| formula | system | functional | result |
|---|---|---|---|
| aqueous [HfF(OH)5]²⁻ | octahedral, singlet | B3LYP-D4/C-PCM with no outer waters | bond length from Hf to F 2.065 Å; shortest bond length from Hf to hydroxide 2.101 Å; longest bond length from Hf to hydroxide 2.119 Å |
| HfF(OH)(H2O)5²⁺ (aq) | distorted pentagonal bipyramidal, singlet | B3LYP-D4/C-PCM with no outer waters | bond length from Hf to F 1.983 Å; bond length from Hf to hydroxide 1.958 Å; shortest bond length from Hf to water 2.231 Å; longest bond length from Hf to water 2.293 Å |